Computed values

Within DFT-PBEsol, Pt3S2Se4 (C2/m) is found to have a lowest Γ-point phonon frequency excluding acoustic modes (imaginary reported as negative) of 63.17 cm⁻¹.
SnGeSSe (P2_1/m) was studied in rev-vdW-DF2, where its lowest Γ-point phonon frequency excluding acoustic modes (imaginary reported as negative) equals 30.76 cm⁻¹.
Ni2GaAs (Pmn2_1) was studied in PET-OMat-S (machine-learned potential), where its lowest Γ-point phonon frequency excluding acoustic modes (imaginary reported as negative) equals 95.68 cm⁻¹.
AlIn5As6 (Cm) was studied in DFT-PBEsol, where its lowest Γ-point phonon frequency excluding acoustic modes (imaginary reported as negative) equals 42.48 cm⁻¹.
Within SevenNet-l3i5+D3(BJ) (machine-learned potential), BiSbTe3 (P2/m) is found to have a lowest Γ-point phonon frequency excluding acoustic modes (imaginary reported as negative) of 37.64 cm⁻¹.
Bi3SbSe3Te3 (Cm) was studied in PET-OMAD-S (machine-learned potential), where its lowest Γ-point phonon frequency excluding acoustic modes (imaginary reported as negative) equals 33.24 cm⁻¹.
Cd2Zn2Se3Te (Cm) was studied in Stillinger-Weber (force field), where its lowest Γ-point phonon frequency excluding acoustic modes (imaginary reported as negative) equals 65.75 cm⁻¹.
W3SiGe5 (Fmm2) was studied in MACE-MPA-0 (machine-learned potential), where its lowest Γ-point phonon frequency excluding acoustic modes (imaginary reported as negative) equals 88.42 cm⁻¹.
Within PET-OMat-S (machine-learned potential), CoPt2Ni2 (Imm2) is found to have a lowest Γ-point phonon frequency excluding acoustic modes (imaginary reported as negative) of 92.14 cm⁻¹.
Within DFT-PBEsol, YPtZn (I4mm) is found to have a lowest Γ-point phonon frequency excluding acoustic modes (imaginary reported as negative) of 97.99 cm⁻¹.
Bi4SSe5 (C2/m) was studied in PET-OMat-S+D3(BJ) (machine-learned potential), where its lowest Γ-point phonon frequency excluding acoustic modes (imaginary reported as negative) equals 39.61 cm⁻¹.
GaAlAsSb (P3m1) was studied in DFT-PBEsol, where its lowest Γ-point phonon frequency excluding acoustic modes (imaginary reported as negative) equals 47.18 cm⁻¹.
Within PET-OMat-S (machine-learned potential), Ti2HfCN2 (Imm2) is found to have a lowest Γ-point phonon frequency excluding acoustic modes (imaginary reported as negative) of 177.8 cm⁻¹.
Within rigid-ion Morse (force field), BaSrZr2O6 (I-42m) is found to have a lowest Γ-point phonon frequency excluding acoustic modes (imaginary reported as negative) of 27.65 cm⁻¹.
WMo2Si6 (C222) was studied in PET-OMat-S+D3(BJ) (machine-learned potential), where its lowest Γ-point phonon frequency excluding acoustic modes (imaginary reported as negative) equals 163.3 cm⁻¹.
Within MACE-MPA-0 (machine-learned potential), TiPtSi2 (Pmn2_1) is found to have a lowest Γ-point phonon frequency excluding acoustic modes (imaginary reported as negative) of 64.61 cm⁻¹.
Within MACE-MPA-0 (machine-learned potential), MoGeSi (Pmn21) is found to have a lowest Γ-point phonon frequency excluding acoustic modes (imaginary reported as negative) of 115.5 cm⁻¹.
MgCdZn2Te4 (Cm) was studied in MACE-MPA-0 (machine-learned potential), where its lowest Γ-point phonon frequency excluding acoustic modes (imaginary reported as negative) equals 32.45 cm⁻¹.
Within SevenNet-l3i5 (machine-learned potential), GdRuPdSi2 (I-4m2) is found to have a lowest Γ-point phonon frequency excluding acoustic modes (imaginary reported as negative) of 91.83 cm⁻¹.
Ta5Nb (P2/m) was studied in DFT-PBEsol, where its lowest Γ-point phonon frequency excluding acoustic modes (imaginary reported as negative) equals 64.31 cm⁻¹.
Mo3Ru3Co (R3m) was studied in PET-OMat-S (machine-learned potential), where its lowest Γ-point phonon frequency excluding acoustic modes (imaginary reported as negative) equals 54.29 cm⁻¹.
Within DFT-PBE, TiNbAlC (P-6m2) is found to have a lowest Γ-point phonon frequency excluding acoustic modes (imaginary reported as negative) of 87.99 cm⁻¹.
Hf3C2N (C2/m) was studied in PET-MAD-S 1.6 (machine-learned potential), where its lowest Γ-point phonon frequency excluding acoustic modes (imaginary reported as negative) equals 105.8 cm⁻¹.
CoAuC2Se2 (Pc) was studied in DFT-PBE, where its lowest Γ-point phonon frequency excluding acoustic modes (imaginary reported as negative) equals 94.89 cm⁻¹.
FeCoB2 (Pmn2_1) was studied in MACE-MPA-0 (machine-learned potential), where its lowest Γ-point phonon frequency excluding acoustic modes (imaginary reported as negative) equals 183.9 cm⁻¹.
VCrSe2 (P-3m1) was studied in SevenNet-0 (machine-learned potential) (remark: not the ground state), where its lowest Γ-point phonon frequency excluding acoustic modes (imaginary reported as negative) equals 132.5 cm⁻¹.
perovskite magnesium metagermanate was studied in rigid-ion Morse (force field), where its lowest Γ-point phonon frequency excluding acoustic modes (imaginary reported as negative) equals 129.7 cm⁻¹.
Within PET-OMat-S (machine-learned potential), FeCoNi (P3m1) is found to have a lowest Γ-point phonon frequency excluding acoustic modes (imaginary reported as negative) of 100.0 cm⁻¹.
Sb2STe2 (R3m) was studied in PBE+D3(BJ), where its lowest Γ-point phonon frequency excluding acoustic modes (imaginary reported as negative) equals 51.76 cm⁻¹.
Within DFT-PBE, NbNiSi (P4_2/mmc) is found to have a lowest Γ-point phonon frequency excluding acoustic modes (imaginary reported as negative) of 62.76 cm⁻¹.
In2Ga3As4Sb (R3m) was studied in PET-OMAD-S (machine-learned potential), where its lowest Γ-point phonon frequency excluding acoustic modes (imaginary reported as negative) equals 29.61 cm⁻¹.
ZrTaNb2N4 (P3m1) was studied in DFT-PBEsol, where its lowest Γ-point phonon frequency excluding acoustic modes (imaginary reported as negative) equals 100.7 cm⁻¹.